Simulation summary

## Co₇Mn in #229
r2SCAN meta-GGA results
theoretical density: 8.60 g cm⁻³
decomposition energy ΔEd (compound minus competing phases): -8 meV per atom
cohesion energy: 4.61 eV/atom
electronic density of states at the Fermi level N(EF): 0.72 per eV per atom

## Sc₂SiSe in #141
r2SCAN+rVV10 results
theoretical density: 4.02 g cm⁻³
decomposition energy ΔEd (compound minus competing phases): 55 meV per atom
cohesion energy: 5.33 eV/atom
electronic density of states at the Fermi level N(EF): 0.16 per eV per atom

## Bi₄Sb₂S₉ in #15
r2SCAN+rVV10 results
theoretical density: 5.45 g cm⁻³
decomposition energy ΔEd (compound minus competing phases): 75 meV per atom
cohesion energy: 3.21 eV/atom

## Ca8Y7Bi8InSe32 in C2/m
HSEsol results
theoretical density: 5.60 g cm⁻³
decomposition energy ΔEd (compound minus competing phases): 32 meV per atom

## thiospinel Co₂NiS₄
r2SCAN+rVV10 results
theoretical density: 5.09 g cm⁻³
decomposition energy ΔEd (compound minus competing phases): -5 meV per atom
cohesion energy: 4.45 eV/atom
electronic density of states at the Fermi level N(EF): 0.41 per eV per atom

## In₂BaF₈ in #12
r2SCAN meta-GGA results
theoretical density: 6.07 g cm⁻³
decomposition energy ΔEd (compound minus competing phases): -5 meV per atom
cohesion energy: 4.48 eV/atom

## Zn₂K₃O₄ in #15
r2SCAN meta-GGA results
theoretical density: 3.57 g cm⁻³
decomposition energy ΔEd (compound minus competing phases): 53 meV per atom
cohesion energy: 3.29 eV/atom
electronic density of states at the Fermi level N(EF): 0.55 per eV per atom

## Y₃AsS₂ in #164
r2SCAN meta-GGA results
theoretical density: 5.04 g cm⁻³
decomposition energy ΔEd (compound minus competing phases): 9 meV per atom
cohesion energy: 5.65 eV/atom
electronic density of states at the Fermi level N(EF): 0.35 per eV per atom